Computed values

| Compound | Symmetry | Case | Functional | Remark | Vertical luminescence energy for valence-band hole capture, initial defect charge -3 [eV] |
|---|---|---|---|---|---|
| ordered Hf0.5Zr0.5O2 | Pc | Sb at the Hf position, spin state with total moment 1 μB for defect charge -2 and 0 μB for defect charge -3, metastable form of the defect at charge -3 | HSE06 | one charge is never the lowest (negative U); the same atoms are lower as another defect; the host also self-traps holes; such energies were too low in their lab check | 3.75 |